Calculated properties

When NaVNiAs2 in I-4m2 is calculated with GGA-PBEsol, the bulk modulus is 44 GPa.
We ran r2SCAN meta-GGA on Ba2Sb in I4/mmm (-1.5% uniaxial strain along [110], other dimensions held) and found that its mean distance to the nearest neighbour is 3.571 Å, its shortest distance from Ba to its first shell of neighbours is 3.536 Å and its longest distance from Ba to its first shell of neighbours is 3.812 Å.
When PbCdSn2Sb4 in I-4 (+1.6% biaxial strain in the (001) plane, other dimensions held) is calculated with rev-vdW-DF2, the density of states within about 0.2 eV of the Fermi level is 0.402 states/eV per atom.
When Li2CdI4 in P-42m is calculated with PET-OMat-S (machine-learned potential), the bulk modulus is 10 GPa.